First-principles data

According to DFT (PBEsol), YFe2Si2 (yttrium iron silicide) [I4/mmm] has an E_form of -0.7 eV atom⁻¹.
At the DFT (r2SCAN) level, CaYCu3 [Cmcm] shows an E_form of -0.2 eV atom⁻¹.
At the hybrid DFT (HSE06) level, ilmenite-type MnSnO3 [R-3] shows an E_form of -1.8 eV atom⁻¹.
According to r2SCAN+rVV10, Al7Si16AsO48 [P1] has an E_form of -2.8 eV atom⁻¹.
According to r2SCAN+rVV10, C6H12O8·H2O [C2/c] has an E_form of -0.4 eV atom⁻¹.
According to DFT (r2SCAN), Hf2Be2Tl [P4/mbm] has an E_form of -0.2 eV atom⁻¹.
According to DFT (r2SCAN), TiSi17N24 [Pm] has an E_form of -1.3 eV atom⁻¹.
At the r2SCAN+rVV10 level, PbS3 (lead sulfide) [P21/m] shows an E_form of -0.3 eV atom⁻¹.